First-principles data

| Crystal | Space group | Case | Functional | Remark | Energy of formation [eV] |
|---|---|---|---|---|---|
| LaIrIn4 | Pmma, No. 51 | neutral vacancy on the Ir sublattice, supercell size: 24 atoms, reference: pure elements | MACE-MPA-0 (machine-learned potential) | - | 1.03 |
| Mg2Sn2GeO8 | C2/m, No. 12 | neutral vacancy on the O sublattice (next to 1 Ge), supercell size: 26 atoms, reference: pure elements | PBEsol | - | 4.47 |
| Ca2PdCuP2 | P-6m2, No. 187 | neutral O at an interstitial site, supercell size: 24 atoms, reference: pure elements | HSE06 | doubtful: it includes the strain energy of another functional's geometry | -2.54 |
| HfZrTiN3 | P2/m | neutral Hf-on-Zr antisite, 24-atom cell, from the pure elements | PET-OMat-S (machine-learned potential) | - | -0.08 |
| AuGeAs2 | I-42d, No. 122 | neutral vacancy on the As sublattice, supercell size: 32 atoms, reference: pure elements | HSE06 | doubtful: it includes the strain energy of another functional's geometry | 1.47 |
| RuWO5 | Pmma, No. 51 | neutral Ru antisite on the W site, supercell size: 28 atoms, reference: pure elements | HSE06 | doubtful: it includes the strain energy of another functional's geometry | 6.01 |
| Nb2VMo | F-43m, No. 216 | neutral vanadium antisite on the Nb site (next to 4 Mo and 4 Nb), supercell size: 32 atoms, reference: pure elements | mBEEF | doubtful: it includes the strain energy of another functional's geometry | 0.10 |
| Zn5Se2Te3 | Imm2, No. 44 | neutral Li at an interstitial site, supercell size: 30 atoms, reference: pure elements | HSE06 | doubtful: it includes the strain energy of another functional's geometry | 0.91 |
| Pd3CuZn2 | P4/mmm, No. 123 | neutral Zn antisite on the Pd site (next to 4 Cu, 6 Pd and 4 Zn), supercell size: 24 atoms, reference: pure elements | MACE-MPA-0 (machine-learned potential) | - | 0.52 |
| AlBNP | R3m, No. 160 | neutral vacancy on the B sublattice, supercell size: 64 atoms, reference: pure elements | r2SCAN+D3(BJ) | - | 3.56 |
| Rb2TaSCl5 | I4mm | neutral Ta vacancy, 36-atom cell, from the pure elements | SCAN+rVV10 | doubtful: it includes the strain energy of another functional's geometry | 7.06 |
| Hf3RhCoCuAl3 | P-6, No. 174 | neutral Cu antisite on the Hf site, supercell size: 27 atoms, reference: pure elements | MS0 | doubtful: it includes the strain energy of another functional's geometry | 2.15 |
| PdNi3GeSi3 | R3 | neutral Si vacancy, 32-atom cell, from the pure elements | HSE06 | doubtful: it includes the strain energy of another functional's geometry | -0.91 |
| Sr3PdGa3 | P-1, No. 2 | neutral H at an interstitial site, supercell size: 28 atoms, reference: pure elements | HSE06 | doubtful: it includes the strain energy of another functional's geometry | -0.31 |
| V4MoCr3 | Pmmm, No. 47 | neutral Cr antisite on the Mo site, supercell size: 32 atoms, reference: pure elements | TM | doubtful: it includes the strain energy of another functional's geometry | 0.04 |
| Mg2Zn4S5Se | Cm, No. 8 | neutral vacancy on the S sublattice (site 3 of 5), supercell size: 36 atoms, reference: pure elements | PBEsol | - | 3.60 |